methylated a-SiO₂ (SiOCH model) with 2.8 Si-CH₃ and 1.4 OH per nm², reaction O-H* + SiH2I2 → O-SiH2I* + HI at a full inhibitor layer of (dimethylamino)trimethylsilane (bound by SiMe3(NMe2) + H* → SiC3H9* + C2H7N; 0.7 per nm²), lateral cell area 1.45 nm², under 10 Pa of gas by transition-state theory on ωB97M-V//r2SCAN+rVV10 (remark: not checked against measurements; one patch of a glass that a learned potential made; the slab may have a lower form; with estimated vibrations) -> Arrhenius parameter E_a for the rate constant from the adsorbed state at 400 °C 1.40 eV, log10[k(400 °C)/s⁻¹] for the adsorbed precursor state reacting 1.6, common logarithm of the rate coefficient for the reverse process (per second) at 400 °C 2.9, lg(k_des/s⁻¹) for gaseous product desorption, T = 400 °C 12.9, log10 γ (γ = reaction probability per collision) at 400 °C -11.6